First-principles data

Task: estimate the r2SCAN result for RbBe2P3O10 (space group C2/c).
Answer: distance to the next valence band 0.00 eV

Q: What does r2SCAN+rVV10 give for C6H18SSi2 (space group C2/c)?
A: The distance to the next valence band is 0.00 eV.